Q: What does r2SCAN + spin-orbit coupling give for Co3Ir in Pmmn?
A: The MAE density is 1.65 MJ/m³, the magnetocrystalline energy is 0.16 meV per magnetic atom, the μ₀H_a is 2.6 T, the hardness parameter κ is 0.90 and the BH_max limit is 510 kJ/m³.

Task: estimate the r2SCAN + spin-orbit coupling result for WFe3Ir4 in C2/m.
Answer: MAE density 1.68 MJ/m³, magnetocrystalline energy 0.38 meV per magnetic atom, μ₀H_a 13 T, hardness parameter κ 4.39 and BH_max limit 22 kJ/m³

Task: estimate the r2SCAN + spin-orbit coupling result for Co8Au in I4/mmm.
Answer: MAE density 1.13 MJ/m³, magnetocrystalline energy 0.092 meV per magnetic atom, μ₀H_a 1.7 T, hardness parameter κ 0.71 and BH_max limit 552 kJ/m³

Task: estimate the r2SCAN + spin-orbit coupling result for FePd6Sn in P4/mmm.
Answer: MAE density -0.11 MJ/m³ and magnetocrystalline energy -0.082 meV per magnetic atom